According to ωB97X-D3(BJ), gaseous La(NH2)(NEtMe)2⁺ (doublet, cation of: amidobis(ethylmethylamido)lanthanum) has a lowest Hirshfeld spin population on one ethylmethylamido ligand of 0.00 and a highest Hirshfeld spin population on one ethylmethylamido ligand of 0.96.